CuAu-type In0.5Ga0.5As, substitutional C on the As site (C(As)), In and Ga in alternate (001) planes (the real alloy is mostly random), charge -1; r2SCAN (remark: such values missed their lab check, which had only other elements; one k-point can split like atoms by about 0.3 eV); average change in gallium 2p binding energy from its perfect-crystal value for 2 atoms 2.0 Å from the defect center (initial-state approximation): -0.40 eV; average change in indium 3d binding energy from its perfect-crystal value for 2 atoms 2.3 Å from the defect center (initial-state approximation): -0.27 eV
Si-site W at the (113) twin boundary in the C54 phase of TiSi2, substituting for Si 2.1 Å from the boundary plane, one solute atom per 0.72 nm², with a the shortest axis and c the longest; r2SCAN (remark: not checked against measurements); impurity segregation energy with respect to a substitutional lattice site in bulk TiSi2 (negative if bound): -0.56 eV
Si(nPr)(OMe)3 adsorbed on α-cristobalite SiO2(101) with 2.4 OSiMe3 and 2.4 OH per nm², coverage 0.61 per nm², intact; RPBE-D3//r2SCAN+rVV10 (remark: not checked against measurements; distant slab atoms move, so it may depend on the cell's size; one of several forms of this termination); adsorption energy, negative when adsorption is favourable: -0.64 eV
WSi2 in I4/mmm, No. 139, substitutional Sn on the Si site (Sn(Si)), rich limits set by the pure elements or spontaneous vacancies, ignoring other compounds; RPBE on r2SCAN geometries (remark: not checked against measurements; may not be converged with the cell's size); solution energy of Sn under W-rich conditions, relative to bulk Sn: 1.84 eV; solution energy of Sn under Si-rich conditions, relative to bulk Sn: 2.29 eV
gas-phase dissociative electron attachment e⁻ + GaCl3(NHMe2) → GaCl2(NHMe2) + Cl⁻; PBE0-D3(BJ)//ωB97X-D3(BJ) (remark: not checked against measurements); 0 K thermochemical threshold energy: 0.95 eV
gas-phase dissociation Ta(NtBu)Cl⁺ → Ta(NtBu)⁺ + Cl; ωB97M-V//ωB97X-D3(BJ) (remark: not checked against measurements; a ground state's spin is unsure; spin-contaminated); dissociation energy (T = 0 K): 4.44 eV
tetragonal MoSi2, substitutional N on the Si site (N(Si)); PBEsol (remark: not checked against measurements); Ω_rel: -2.7 Å^3; slope of the defect formation energy versus biaxial strain in the (001) plane (tensile positive): 241 meV/%; strain coefficient of the formation energy for uniaxial stress along [100], tension positive: 89 meV/%
Cu lattice self-diffusion; r2SCAN (remark: this method missed its lab check); energy of formation of a Cu vacancy: 1.16 eV; SIA formation energy of Cu: 3.50 eV
a-InGaZnO4 (cooling rate 270 K/ps), Ga atom (bonded to 4 O at 1.84 to 1.93 Å), defect-free, quenched sample 3; LAK on r2SCAN geometries (remark: such values missed their lab check; a learned potential made the glass); gallium-71 quadrupolar coupling C_Q: 23.7 MHz
4H-SiC in P63mc, No. 186, Ag interstitial (Ag(i)), net spin 1 μB at charge +2 and 0 μB at charge +1, in a metastable form at charge +1; DD-r2SCAN; transition level ε(2+/1+) measured from the VBM: 0.74 eV; transition level ε(2+/1+) measured down from the CBM: 2.76 eV
gaseous AlCl3(AsH3), name: (arsine)trichloroaluminium; ωB97M-V//ωB97X-D3(BJ) (remark: not checked against measurements); vertical IE: 10.95 eV; adiabatic electron affinity: 0.85 eV; vertical detachment energy of the anion: 2.31 eV
Ni(EtCp) adsorbed on Ni(111); rev-vdW-DF2; shortest adsorbate-surface Ni-Ni bond length: 2.32 Å; longest C-C bond length in the adsorbate: 1.52 Å; d_max(Ni-C) within the adsorbate: 2.12 Å